DFT results

At the GGA-PBE level, a sheet of TiTaS₂Te₂ (with the lattice vectors of HfTaS₂Te₂) shows an electron work function of 4.85 eV.
At the DFT-LDA level, a sheet of Re₂S₂SeTe (remark: doubtful) shows an electron work function of 3.93 eV.
According to r²SCAN, a sheet of Ga₂Te₂S (with the lattice vectors of In₂Te₂S) has an electron work function of 5.65 eV.
At the PW91 level, a sheet of lanthanum diiodide (LaI₂) (strained +1.6% along both in-plane axes) shows an electron work function of 3.99 eV.